DFT results

hexagonal Rh3SnBi (P-6m2); r²SCAN+rVV10; crystallographic density Dx: 11.56 g/cc; cohesive energy of the solid: 4.87 eV/atom; electronic density of states at the Fermi level N(EF): 0.656 per eV per atom
hexagonal lithium fluoride (P63/mmc), Mg_Li; the study of a defect in HSE06 (on r²SCAN's structures); EC − ED (HSE06): 1.25 eV; defect acceptor charge transition level (CTL) relative to EV from the HSE06 hybrid functional: 10.27 eV; ionisation energy of the defect's deepest level with respect to the nearer band edge (HSE06): 1.25 eV
monoclinic diindium pentatelluride (C2/m); r²SCAN+rVV10; crystallographic density Dx: 5.94 g/cc; cohesive energy of the solid: 2.85 eV/atom
cubic Mo3Sb (110) surface (Pm-3n); r2SCAN; E_surf: 1.85 J/m²